Computed values

HfCl4 adsorbed on a full inhibitor layer of benzotriazole (bound by benzotriazole + OH* → C6H4N3* + H2O; 4.2 per nm²), less one molecule per cell, on a-HfO2 slab with 6.7 surface OH per nm² (supercell area of 1.19 nm²) was studied in transition-state theory on rev-vdW-DF2//r2SCAN+rVV10 (remark: not checked against measurements; it binds more strongly between the inhibitors; one patch of a glass that a learned potential made; rates may be too high at low temperature; with estimated vibrations), where its Arrhenius activation energy for molecular desorption (250 °C) equals 0.85 eV, its common logarithm of k_des in s⁻¹ for the molecularly adsorbed species leaving intact at 150 °C equals 8.7, its common logarithm of k_des in s⁻¹ for the molecularly adsorbed species leaving intact at 250 °C equals 10.6 and its common logarithm of k_des in s⁻¹ for the molecularly adsorbed species leaving intact at 350 °C equals 11.9.
Within transition-state theory on rev-vdW-DF2//r2SCAN+rVV10, dicarbonyl(cyclopentadienyl)cobalt adsorbed on a full inhibitor layer of acetylacetone (enol) (bound by Hacac → C5H7O2* + ½ H2; 2.7 per nm²), less one molecule per cell, on bare Cu(111) (1.48 nm² cell, gas at 10 Pa) (remark: not checked against measurements; the inhibitors move aside, over an unknown barrier; with estimated vibrations) is found to have a log10(θ) at adsorption-desorption equilibrium for the intact molecule, 250 °C, reactions ignored of -5.1.
Within transition-state theory on ωB97M-V//r2SCAN+rVV10, the reaction Ru(tmm)(CO)3 → Ru(tmm)(CO)2* + CO (Ru(tmm)(CO)3 = tricarbonyl(trimethylenemethane)ruthenium) at a full inhibitor layer of (dimethylamino)dimethyl(octyl)silane (bound by SiMe2(nOct)(NMe2) + H* → SiC10H23* + C2H7N; 2.8 per nm²), less one molecule per cell, on a-SiO2 slab with 4.1 surface OH per nm² (1.45 nm² slab cell, gas phase at 10 Pa) (remark: not checked against measurements; an unconfirmed saddle; one patch of a glass that a learned potential made; the reference layer relaxed to a lower form; the separated products may be too high; the slab has a lower form; with estimated vibrations) is found to have a lg(r_net / s⁻¹) per site, competing pathways excluded, T = 150 °C of -13.8, a lg(r_net / s⁻¹) per site, competing pathways excluded, T = 250 °C of -11.5 and a lg(r_net / s⁻¹) per site, competing pathways excluded, T = 350 °C of -9.9.
Tetrakis(dimethylamido)hafnium adsorbed on a full inhibitor layer of butylsilane (bound by SiH3(nBu) → SiC4H10* + H2; 6.3 per nm²) on clean Ru(0001) (supercell area of 1.57 nm²) was studied in transition-state theory on r2SCAN+rVV10 (remark: not checked against measurements; the reference layer relaxed to a lower form; with estimated vibrations), where its common logarithm of k_des in s⁻¹ for the molecularly adsorbed species leaving intact at 150 °C equals 12.5.
MoCl5 adsorbed on a full inhibitor layer of butylsilane (bound by SiH3(nBu) → SiC4H11* + ½ H2; 4.7 per nm²), less one molecule per cell, on bare W(110) (1.48 nm² cell) was studied in rev-vdW-DF2//r2SCAN+rVV10 (remark: not checked against measurements; the adsorbed precursor is ionized, so this holds only at about one per cell; the reference layer relaxed to a lower form), where its molecular adsorption energy, E(surface + molecule) − E(surface) − E(molecule) equals -1.65 eV.
Within transition-state theory on optB88-vdW//r2SCAN+rVV10, the reaction Mo(MeCp)(CO)2(NO) → O* + C8H7MoNO2* (Mo(MeCp)(CO)2(NO) = dicarbonyl(methylcyclopentadienyl)(nitrosyl)molybdenum) at a full inhibitor layer of aniline (bound by aniline → C6H6N* + ½ H2; 4.5 per nm²), less one molecule per cell, on clean TiN(100) surface (1.78 nm² slab cell, gas phase at 10 Pa) (remark: not checked against measurements; from a constrained structure, not a true saddle; other bonds change too; the top may be a constrained point on the way into the layer; with estimated vibrations) is found to have a log10 of the reverse rate constant in s⁻¹ at 250 °C of -13.7.
The reaction O-H* + MoO2(acac)2 → O-MoO2(acac)* + Hacac (MoO2(acac)2 = bis(acetylacetonato)dioxomolybdenum) at a full inhibitor layer of bis(dimethylamino)dimethylsilane (bound by SiMe2(NMe2)2 + H* → SiC4H12N* + C2H7N; 1.8 per nm²) on a-Al2O3 slab with 7.2 surface OH per nm² (supercell area of 1.11 nm²) was studied in r2SCAN+rVV10 (remark: an unconfirmed saddle; one patch of a glass that a learned potential made; the slab has a lower form), where its transition-state Bader charge of the reacting H atom equals 0.64 e and its transition-state Bader charge of the reacting Mo atom equals 2.76 e.
The reaction Si-H* + MoOCl4 → Si-Cl* + MoHOCl3 on Si0.5Ge0.5(100)-(2×1), with one H on each dimer atom (1.22 nm² cell) was studied in r2SCAN+rVV10 (remark: not checked against measurements; one random arrangement of the alloy), where its reaction energy to the adsorbed products, relative to the separated reactants equals -0.47 eV, its reaction energy including product desorption, relative to the separated reactants equals -0.23 eV and its gaseous product desorption energy equals 0.24 eV.
The reaction Ru(acac)2(CO)2 → C12H13O6Ru* + H* (by C-H scission; Ru(acac)2(CO)2 = bis(acetylacetonato)dicarbonylruthenium) on clean Mo(110) (supercell area of 1.54 nm²) was studied in r2SCAN+rVV10 (remark: not checked against measurements), where its reaction energy to the adsorbed products relative to the separated reactants (annealed surface) equals -6.71 eV.